DFT results

HSE06 run on Pd₃Rh₄PtAg₄ (Cm) finished: computed VBM–CBM gap = 0.00 eV
PET-MAD-S 1.6 (machine-learned potential) run on CaAu10Ag2 (P-1), neutral Ag interstitial, 26-atom cell, from the pure elements finished: E_f = 0.50 eV